A surface Al atom (bonded to 7 Al, and to C of the adsorbate; 0.2 Å above the adsorbate-free surface's top heavy atom) beside intact adsorbed CO2 on clean Al(111) (coverage 0.91 per nm²) was studied in r²SCAN+rVV10 (remark: at best metastable, as a reacted form is lower), where its shortest bond length Al-Al equals 2.74 Å, its longest bond length Al-Al equals 2.90 Å and its bond length Al-C (to the adsorbate) equals 2.06 Å.